| formula | space group | case | method | remark | result |
|---|---|---|---|---|---|
| SiF adsorbed on Si-terminated tetragonal WSi2(112) | - | cell cross-section 1.24 nm^2 | rev-vdW-DF2 | the surface itself rearranges | surface work function at 4.8 adsorbates/nm² 5.55 eV; average Bader charge per adsorbate at a coverage of 4.8 nm⁻² 0.01 e; surface work function at 8.0 adsorbates/nm² 6.17 eV; average Bader charge per adsorbate at a coverage of 8.0 nm⁻² -0.04 e; surface work function at 11.3 adsorbates/nm² 6.48 eV; average Bader charge per adsorbate at a coverage of 11.3 nm⁻² 0.01 e |
| Cu2KSe2 | I4/mmm, No. 139 | r²SCAN geometry | DFT (r2SCAN) | - | vF (Fermi-surface average) 3.45 ×10⁵ m/s |
| amorphous Al2O3 with 7.2 F per nm² | - | F atom (in a molecule with no bond to the surface; bonded to Cl; one of 2 alike) of intact adsorbed ClF3, coverage 0.90 per nm² | r²SCAN+rVV10 | one small patch, and a learned potential made the glass; the surface is metastable, as it has a lower form; partly dissociated, with a bond stretched by over 18%; a bond of the surface opens | bonded F–Cl distance 1.62 angstrom; height along the surface normal, measured from the adsorbate-free slab's topmost heavy atom 1.2 angstrom |
| alpha-quartz SiO2 | P3_221, No. 154 | Cu_i-C_Si, charge +2, spin 1/2, about C1 symmetry, nucleus: Cu with 3 O at 1.80 to 2.14 Å and 1 Si at 2.61 Å, part of the defect and with the most spin | hybrid DFT (HSE06) | not checked against measurements | ⁶³Cu quadrupole coupling constant CQ 56.0 MHz; asymmetry of the EFG tensor 0.86 |
| Ni cluster with 4 atoms on Ru(0001) | - | minimum-energy surface-parallel geometry | r²SCAN+rVV10 | the program warned about an electronic state | minimum intra-cluster Ni-Ni bond length 2.40 angstrom; shortest bond length to surface Ru 2.38 angstrom; net Bader charge of the cluster 0.08 e; cluster-projected net spin moment, Hirshfeld scheme 2.8 Bohr magnetons; metal–support adhesion energy of the whole cluster, with the free cluster held in its adsorbed shape (positive if bound) 10.56 eV |
| gas-phase dissociation Rh(C5Me5)(cod)⁺ → Rh(cod) + C5Me5⁺ | - | cod: 1,5-cyclooctadiene | ωB97M-V//ωB97X-D3(BJ) | not checked against measurements | fragmentation energy at 0 K 4.80 eV |
| MoSi2 | I4/mmm, No. 139 | C11b phase, tensile loading in the [100] direction at a fixed hydrostatic pressure of −2 GPa, remaining stresses relaxed, stress and strain measured from the hydrostatically loaded crystal | DFT (r2SCAN) | - | transverse strain ε_[010] under an applied tensile strain of 1% -0.2 %; transverse strain ε_[010] under an applied tensile strain of 2.5% -0.5 %; transverse strain ε_[010] under an applied tensile strain of 5% -1.1 %; transverse strain ε_[010] under an applied tensile strain of 7.5% -1.5 %; transverse strain ε_[010] under an applied tensile strain of 10% -2.0 %; transverse strain ε_[010] under an applied tensile strain of 12.5% -2.4 % |
| diamond cubic Si | Fd-3m, No. 227 | C_i defect, charge state +1, 1 unpaired electron, free-carrier scattering neglected, defect concentration 1 × 10²⁰ cm⁻³ | PBEsol (partly with r²SCAN force constants) + T-matrix and Boltzmann transport | the same calculation in r2SCAN missed its lab check on dopants that give free carriers; leaves out scattering by the defect's spin or reorientation; from a small supercell, whose images affect the defect strongly | lattice contribution to the thermal conductivity at 200 K 83.8 W m⁻¹ K⁻¹; lattice contribution to the thermal conductivity at 400 K 46.6 W m⁻¹ K⁻¹; lattice contribution to the thermal conductivity at 600 K 33.0 W m⁻¹ K⁻¹ |
| self-trapped holes (a peroxide at charge +2) in amorphous In-Ga-Zn oxide (In:Ga:Zn = 3:2:1) | - | on atoms within a few Å of an O site at the top of the valence band, originally bonded to Zn at 1.89 Å, Zn at 1.95 Å, In at 2.00 Å, Fermi level at the conduction band minimum, against the perfect film | hybrid DFT (HSE06) | a learned potential made the glass; not checked against measurements, and a related check on crystals missed; one site in one model | E_form, charge state +2 3.31 eV |
| one Zn atom on substrate-free monolayer 1H-MoSe2 with one vacant Mo site | - | - | RPBE on r²SCAN+rVV10 geometries | the same calculation in r2SCAN+rVV10 missed its lab check | E_ads at the most favorable site, referenced to the isolated atom, positive for binding 1.93 eV; ETS (through-sheet penetration, free atom = 0) -1.93 eV; relative energy of the deepest site (zero: adatom on pristine sheet) -2.07 eV; energy change from an adatom on the pristine sheet to the transition state for crossing the sheet -2.07 eV |
| W (110), bare | - | reaction Hf(NMe2)4 → C8H23HfN4* + H* (by C-H scission; Hf(NMe2)4 = tetrakis(dimethylamido)hafnium) at a full inhibitor layer of diethyl sulfide (bound by Et2S → C2H5S* + C2H5*; 2.7 per nm²), simulation cell cross-section 1.48 nm² | rev-vdW-DF2//r²SCAN+rVV10 | not checked against measurements; the inhibitors move aside, over an unknown barrier | saddle-point energy relative to the isolated reactants 0.91 eV; Ea from the adsorbed state 1.54 eV; shift of the transition-state energy by the inhibitor, inhibited less uninhibited surface, each at its best site 3.95 eV; adsorbed-product state energy with respect to the isolated reactants 0.21 eV |
| amorphous In-Ga-Zn oxide (In:Ga:Zn = 5:1:3) | - | O atom (bonded to 4 In; 3.11 Å from the defect) at interstitial H (charge +1; as a hydroxyl; nearest metals Zn at 2.4 Å, In at 2.6 Å, Ga at 2.6 Å, In at 2.8 Å and In at 3.1 Å) | DFT (r2SCAN) | such values missed their lab check; a learned potential made the glass | ¹⁷O quadrupole coupling constant (C_Q) -2.85 MHz; asymmetry ηQ of the quadrupole coupling tensor 0.25 |
| non-crystalline InGaZnO4 formed by cooling at 270 kelvin per picosecond | - | O atom (bonded to 1 In, 1 Ga and 1 Zn; 3.64 Å from the defect) at an O vacancy (charge 0; the missing O was bonded to 2 In and 1 Zn; nearest metals Zn at 1.7 Å, In at 1.9 Å, In at 2.4 Å, Zn at 2.9 Å and Zn at 3.1 Å) | DFT (r2SCAN) | such values missed their lab check; a learned potential made the glass; the sign means little, as η is near 1 | ¹⁷O quadrupole coupling constant (C_Q) 4.71 MHz; asymmetry ηQ of the quadrupole coupling tensor 0.91 |
| substitutional N at the O site in a-InGaZnO with In:Ga:Zn = 5:1:6 | - | O site, bond lengths before defect formation: 1.82 Å to Ga, 1.85 Å to Zn, 2.06 Å to In, εF at CBM, vs. ½N2 and ½O2 | DFT (r2SCAN) | a learned potential made the glass; not checked against measurements, and a related check on crystals missed; one site in one model | E_form, charge state +1 4.71 eV; E_form, charge state -1 4.17 eV |
| single Cu adatom on Cu(111) with 1/4 ML of adsorbed N | - | - | DFT (PBEsol) | the same calculation in r2SCAN+rVV10 missed its lab check on metal adatoms; the added element's arrangement is assumed | E_ads (vs. isolated atom, negative = bound) -4.099 eV |
| rutile SnO2 | P42/mnm | Hf on Sn's site, neutral | HSE06 (partly with r²SCAN force constants) + T-matrix | not checked against measurements | phonon-scattering resonance frequency f_res 2.5 THz |